DFT results

Formula, Symmetry, System, Theory, Remark, Result, measured
DyIrIn, "P-62m, hexagonal", -, r2SCAN meta-GGA, -, ρ 12.32 g cm⁻³; energy relative to competing phases -12 meV/atom; electronic density of states at the Fermi level N(EF) 0.60 per eV per atom, -
Rb3CuO2, P21/c, "gap: HSE06, wavelength: 589, thickness: 500", "r2SCAN with independent particles and HSE06's gap, where absorption reaches 1 per μm", 0.57 eV above the gap, photon energy at which the absorption coefficient reaches 1 μm⁻¹ 3.63 eV, -
KLaSi(CN2)4, "P21212, orthorhombic", -, "derived from HSE06, and from the study of self-trapping (r2SCAN+rVV10, with the carrier's self-interaction removed), with any spin-orbit correction", -, "calculated conduction band minimum relative to the small hole polaron level, with any spin-orbit correction to Eg 4.02 eV", -
Zr2V3Si4, P21/c, (101) surface, r2SCAN meta-GGA, -, specific surface energy 2.48 J/m2, -
K3SnSe3, "P21/c, monoclinic", -, r2SCAN meta-GGA, -, ρ 3.32 g cm⁻³; energy relative to competing phases -14 meV/atom; cohesive energy 3.10 eV/atom, "K3SnSe3 (monoclinic): density 3.395 g/cm³ (203 K, X-ray density)"
WMn2P12, "C2/c, monoclinic", -, r2SCAN meta-GGA, -, net magnetic moment μ 0.00 μ_B/atom, -
CoNbO4, "C2/m, monoclinic", -, r2SCAN meta-GGA, -, modulus of elasticity in shear 81 GPa; modulus of elasticity 212 GPa, -
ZrGeTe4, "Cmc21, orthorhombic", elements: Ge and Te, r2SCAN+rVV10, -, ΔE for the lowest-energy Ge↔Te site swap 2.06 eV, -
CdZnSe2, R3m, -, r2SCAN+rVV10, -, compression modulus 59 GPa, -
CrAsO4, Pnma, -, r2SCAN+rVV10, -, volume per atom 11.0 A^3/atom, -
Sr2Fe2O5, "Fmmm, orthorhombic", -, r2SCAN meta-GGA, -, elongation of the equilibrium morphology 1.2; degree of flatness of the equilibrium particle shape 1.07; area fraction of the dominant facet family in the Wulff shape 42 %; weighted surface energy of the Wulff shape 0.98 J/m2; 5 nm particle formation energy -2.253 eV/atom; sphericity of the equilibrium crystal shape 0.94, -
PuCo2B2, "I4/mmm, tetragonal", -, DFT (PBEsol), -, surface energy of the most stable facet and termination 1.60 J/m2; WF of the most easily formed facet in its most stable termination 2.89 eV, -
BaIn2Te2S2 (011), "Cccm, orthorhombic", -, r2SCAN+rVV10, -, specific surface energy 0.31 J/m2, -
Cu2SnSeS2 (100), "Cmc21, orthorhombic", -, the study of adsorption in HSE06 (starting from r2SCAN+rVV10's structures), at this coverage, E_ads(H) from HSE06 0.53 eV, -
InSnSe, "R-3m, rhombohedral", -, HSE06 hybrid DFT, -, calculated bandgap 0.00 eV, -
Ca2SiS4, Pnma, -, DD-RSH-CAM, -, calculated bandgap 5.28 eV, -
HfTi6Sn4, "P63/mmc, hexagonal", -, r2SCAN meta-GGA, -, formation energy per atom -0.31 eV/atom, -
InGa15Mo8O48 (100), "Fmm2, orthorhombic", -, r2SCAN meta-GGA, -, specific surface energy 0.74 J/m2, -
Sc3SbTe2 (103), "Immm, orthorhombic", -, "RPA, on RPBE's structures", -, RPA adsorption energy of OH -1.47 eV, -
ZnInAsTe (11-20), "R3m, rhombohedral", -, the study of adsorption in HSE06 (starting from r2SCAN's structures), -, E_ads(H) from HSE06 0.50 eV, -
La2Rh4SnSb3, P4mm, "neutral Sb vacancy, Sb-rich", r2SCAN meta-GGA, -, defect formation energy 1.89 eV, -
Sc3PS2, "Immm, orthorhombic", -, r2SCAN meta-GGA, -, ρ 3.52 g cm⁻³; energy relative to competing phases -5 meV/atom; cohesive energy 5.58 eV/atom; electronic density of states at the Fermi level N(EF) 0.42 per eV per atom, -
NaCu7Sb8F48, "Fm-3m, cubic", -, r2SCAN meta-GGA, -, compression modulus 54 GPa, -
Sc2GeS, "I41/amd, tetragonal", -, r2SCAN meta-GGA, -, net magnetic moment μ 0.00 μ_B/atom, -